[rev-vdW-DF2] Ca3Ge2Mg3O2 in Fmm2, #42 (remark: doubtful: it includes the strain energy of another functional's geometry): energy relative to the composition-weighted average of Ca3GeO and Mg3GeO in their Imma forms = 10.55 meV/atom
[TPSS] CaGe2Mg5O2 in Imm2, #44 (remark: doubtful: it includes the strain energy of another functional's geometry): energy relative to the composition-weighted average of Ca3GeO and Mg3GeO in their Imma forms = 24.18 meV/atom